Computed values

[DFT (r2SCAN)] Lu4CO3 (space group #65), under biaxial strain of -4.5% in the (001) plane: longest distance from O to its first shell of neighbours = 2.384 Å, strain normal to the (001) plane = 2.979 %
[hybrid DFT (HSE06)] MgSc2SiO6 (space group #148): lattice constant a = 5.190 Å, lattice constant c = 12.69 Å, density = 4.012 g/cm³, mean distance to the nearest neighbour = 1.871 Å
[HSE03] K4ThO4 (space group #12): bulk modulus = 30 GPa
[DFT (r2SCAN)] GdAuOSe (space group P4/nmm): hole mass (harmonic mean over directions) = 0.423 m_e, largest spin moment on one atom = 6.918 μB
[DFT (PBEsol)] CrAl2 (space group Pnma), spins ferromagnetic: energy of formation = -0.1 eV/atom
[r²SCAN+D3(BJ)] CF2OS (space group #14), under biaxial strain of -0.75% in the (010) plane: energy relative to the unstrained cell = 0.124 meV/atom, mean in-plane stress, positive in tension = -0.179 GPa
[RPA@PBEsol] YFe2Al2 (space group #139), ferromagnetic (remark: doubtful: it includes the strain energy of another functional's geometry): energy of formation = -0.2 eV/atom
[DFT (PBEsol)] CsKSb3 (space group #69): lowest optical phonon at the zone centre (negative if imaginary) = 30.58 cm⁻¹
[DFT (r2SCAN)] Pd3Ni4 (space group #44), ferromagnetic: density of states within about 0.4 eV of the Fermi level = 1.072 states/eV per atom, spin polarisation near the Fermi level = -72.65 %, largest spin moment on one atom = 0.926 μB
[DD-RSH-CAM] C7H8P4Te (space group #4): theoretical band gap = 1.1 eV
[DFT (r2SCAN)] SrCaPdNiAs4 (space group P1), -0.5% uniaxial strain along [100]: longest distance from Ca to its first shell of neighbours = 3.509 Å, mean transverse strain = 0.184 %
[DFT (r2SCAN)] Mo2WPt6Cu3 (space group #65): lattice constant a = 3.915 Å, lattice constant b = 11.72 Å, lattice constant c = 7.482 Å, density = 16.80 g/cm³, mean distance to the nearest neighbour = 2.686 Å, shortest distance from W to its first shell of neighbours = 2.738 Å